Calculated properties

a-In–Ga–Zn–O with cation ratio In:Ga:Zn = 2:1:2, O atom (bonded to 2 In, 1 Ga and 1 Zn; 3.85 Å from the defect) at an O vacancy (charge +2; the missing O was bonded to 2 In, 1 Ga and 1 Zn; nearest metals Ga at 2.1 Å, Zn at 2.4 Å, In at 2.4 Å, In at 2.6 Å and Ga at 3.2 Å) by r2SCAN (remark: such values missed their lab check; a learned potential made the glass) => ¹⁷O quadrupole coupling constant (C_Q) -1.86 MHz, ηQ 0.24
freestanding ZrO2 membrane with (010) faces and 6 cation layers, derived from the polar oIII polymorph (Pca2_1), polar axis: c, adsorbates: none by r²SCAN+rVV10 (remark: this method missed its lab check) => expansion (+) or contraction (−) of the 1–2 cation layer spacing relative to bulk (numbering starts at the outermost layer, both faces averaged) -3.5 %, expansion (+) or contraction (−) of the 2–3 cation layer spacing relative to bulk (numbering starts at the outermost layer, both faces averaged) 0.4 %, expansion (+) or contraction (−) of the 3–4 cation layer spacing relative to bulk (numbering starts at the outermost layer, both faces averaged) -0.8 %
Zr on W's site beside O on Se's site in free-standing monolayer 2H-WSe2 by HSE06 (remark: not checked against measurements) => pairing energy for neutral defects (positive if bound) 0.52 eV
amorphous InGaZnO4 (cooled at 270 K/ps), O atom (bonded to 1 Ga and 2 Zn; 2.73 Å from the defect) at interstitial H (charge +1; as a hydroxyl; nearest metals Ga at 2.5 Å, Zn at 2.5 Å, Ga at 2.7 Å, Ga at 3.4 Å and In at 3.4 Å) by r2SCAN (remark: such values missed their lab check; a learned potential made the glass) => ¹⁷O quadrupole coupling constant (C_Q) 3.61 MHz, ηQ 0.17
S_Ge substitutional impurity in free-standing monolayer GeS with a puckered honeycomb lattice by HSE06 (remark: the same atoms are lower as another defect; such sites, shapes and spins missed their lab check) => total spin moment, charge state +2 0.0 μ_B, total spin moment, charge state +1 1 μ_B, total spin moment, charge state 0 0.0 μ_B, total spin moment, charge state -1 1 μ_B, total spin moment, charge state -2 0.0 μ_B
gaseous FeF(CO)⁻, triplet, anion of: carbonylfluoroiron by ωB97X-D3(BJ) => energy of zero-point vibrations 0.259 eV, harmonic frequency of the softest vibrational mode 95 cm^-1, harmonic wavenumber of the highest-frequency mode 1890 cm^-1
As in place of one Si atom 0.3 Å below the Si-terminated C49-TiSi2(021) surface, axes a < c < b by BEEF-vdW on rescaled rev-vdW-DF2 geometries (remark: the same calculation in rev-vdW-DF2 missed its lab check on pure metals; the real surface would probably be partly covered by its own adatoms) => formation energy of substitutional As at the Si site relative to AsH3(g) − 3/2 H2(g) and Si(s) -1.67 eV, segregation energy ΔE_seg referenced to a like site 5.1 Å beneath the surface (negative values favour this site) -1.36 eV
bare monoclinic HfO2(001) substrate, ordered monolayer of the phosphonic acid C8H19O3P (R-PO(OH)2 → RPO3H* + H*, R = octyl, H* on a surface anion), 3.79 molecules per square nanometre, with 1 in the computational cell by rev-vdW-DF2 (remark: this kind of calculation missed its lab check; such changes were mostly too negative) => coating-induced work function change Δφ from the vacuum level shift under flat-band conditions -1.53 eV
m-phase ZrO2 (P21/c), Ta dopant at 12.5% of cation sites, compensating cation vacancies at 3.12% of cation sites, zero stress, one Zr27Ta4O64 special quasirandom structure (SQS) by PBEsol (remark: not checked against measurements) => smallest pseudocubic lattice constant 5.108 Å, bpc (apc ≤ bpc ≤ cpc) 5.195 Å, longest pseudocubic lattice constant 5.269 Å
AlHCl2/Al3Sc(111) with mixed Al/Sc termination by detailed balance with unit sticking on RPBE//rev-vdW-DF2 (remark: the same calculation in rev-vdW-DF2 missed its lab check on binding energies) => log10 of the desorption rate constant in s⁻¹ at 200 °C 6.3, log10 of the desorption rate constant in s⁻¹ at 300 °C 8.0, log10 of the desorption rate constant in s⁻¹ at 400 °C 9.2
Mo2N (I41/amd), dissolved Ru, rich limits set by the pure elements or spontaneous vacancies, ignoring other compounds by PBEsol on r²SCAN geometries (remark: not checked against measurements; the host's order may not be its lowest; the perfect host can distort, which makes this less sure; a lower, rearranged form of the interstitial may be missing; a lower, disordered structure isn't counted; this route is in doubt) => equilibrium Ea for interstitial diffusion from the ground-state site, Mo-rich 6.10 eV, equilibrium Ea for interstitial diffusion from the ground-state site, N-rich 6.39 eV
B1-phase Al0.67Sc0.33N with Zn occupying 4.17% and Ti occupying 4.17% of cation sites, zero stress, one Al28Sc16Ti2Zn2N48 special quasirandom structure (SQS) by r²SCAN+rVV10 (remark: not checked against measurements) => cell parameter a 4.231 Å
titanium–iridium neutral-atom pair in isolation, head-on impact, CM-frame energies, lowest electronic state obtained by scalar-relativistic LDA (remark: not checked against measurements) => closest-approach distance at 300 eV 0.843 Å, closest-approach distance at 1000 eV 0.631 Å, closest-approach distance at 3000 eV 0.4514 Å
gas-phase dissociative electron attachment e⁻ + Et2S → CH3CHSCH2CH3⁻ + H, parent molecule: diethyl sulfide by ωB97M-V//ωB97X-D3(BJ) (remark: not checked against measurements) => thermochemical threshold Eth(0 K) 3.44 eV
the reaction CCHCHCO* → CHCHC* + CO* on Ni(111) by optB88-vdW//rev-vdW-DF2 (remark: not checked against measurements) => energy change of the surface reaction, each species adsorbed on its own -0.57 eV
gas-phase negative ion formation via e⁻ + GeI3 → GeI2⁻ + I by ωB97M-V//ωB97X-D3(BJ) (remark: not checked against measurements) => thermochemical threshold Eth(0 K) -0.95 eV